DFT results

Formula & Case & Functional & Remark & Result \\
\hline
the reaction Mo(PhEt)* + O* → Mo(cyclo[C(CHCH3)CHCHCHCHCH])* + OH* on Mo(321) & PhEt: ethylbenzene & optB88-vdW//rev-vdW-DF2 & this method puts whole depositions too far uphill & ΔE$_{rxn}$ (species adsorbed separately) 0.09 eV \\
H-terminated Si(110) (one H per top-layer Si atom) & reaction Si-H* + PH2(tBu) → Si-PH(tBu)* + H2 (PH2(tBu) = (tert-butyl)phosphine), cell footprint 1.25 nm² & rev-vdW-DF2//r2SCAN+rVV10 & not checked against measurements & energy change of reaction from isolated reactants to adsorbed products -0.32 eV; reaction energy from the separated reactants to the separated products -0.26 eV; energy of desorption of the volatile product 0.06 eV \\
surface reaction CO(a) → C(a) + O(a) on the Ir(111) facet & - & optB88-vdW//rev-vdW-DF2 & not checked against measurements & ΔE$_{rxn}$ (species adsorbed separately) 1.36 eV \\
reaction SiN(CH3)2* + H* → HN(CH3)2* + Si* on Ru/Si-terminated CsCl-type RuSi(110) & - & rev-vdW-DF2 & not checked against measurements & ΔE$_{rxn}$ (species adsorbed separately) 0.51 eV \\
amorphous SiO$_{2}$ with a surface Si-CH$_{3}$ density of 4.1 nm⁻² & etch step (*O)3Si(CH3) + HF(g) + HF(g) → (*O)2SiF(CH3) + *OH + HF(g) (HF breaking the Si-O back bond, with a second HF as the proton's relay), Si site with initial Si-O bond lengths of 1.61, 1.64 and 1.66 Å and Si-C of 1.84 Å, cleavage of the 1.66 Å bond, 1.45 nm² surface cell & RPBE//r2SCAN+rVV10 & not checked against measurements; may include the release of crowding strain; one patch of a glass that a learned potential made; one site of one small amorphous model & reaction energy from separated reactants to separated products -1.69 eV; ΔE$_{rxn}$ from isolated reactants to adsorbed products (before desorption) -1.78 eV \\
amorphous Si$_{3}$N$_{4}$ with 4.3×10¹⁴ cm⁻² NH$_{2}$ and 4.3×10¹⁴ cm⁻² NH & reaction [C5H7O2]* + Ru(PhEt)(Et-chd) → [C5H7O2]Ru(PhEt)* + Et-chd (Ru(PhEt)(Et-chd) = (1-ethyl-1,4-cyclohexadiene)(ethylbenzene)ruthenium) at a full inhibitor layer of acetylacetone (enol) (bound by Hacac + NH2* → C5H7O2* + NH3; 3.4 per nm²), cell footprint 1.16 nm² & HSE06-D3(BJ)//r2SCAN+rVV10 & not checked against measurements; its edge-sharing tetrahedra may be unusually reactive; one patch of a glass that a learned potential made; the slab has a lower form & reaction energy from the separated reactants to the separated products 2.22 eV \\
amorphous HfO$_{2}$ with 6.7×10¹⁴ OH/cm² & reaction [C4H10N]* + HfCl4 → Cl* + [C4H10N]HfCl3 at a full inhibitor layer of butylamine (bound by BuNH2 + OH* → C4H10N* + H2O; 4.2 per nm²), less one molecule per cell,, cell footprint 1.19 nm² & rev-vdW-DF2//r2SCAN+rVV10 & not checked against measurements; in the adsorbed product the ligand only bridges to the surface; one patch of a glass that a learned potential made & energy change of reaction from isolated reactants to adsorbed products -1.19 eV \\
elementary step MoO$_{2}$(NH$_{3}$)Cl* → MoO$_{2}$(NH$_{2}$)Cl* + H* on β-Mo$_{2}$N(001) (Mo/N termination) & - & rev-vdW-DF2 & this method puts whole depositions too far uphill & ΔE$_{rxn}$ (species adsorbed separately) -1.11 eV \\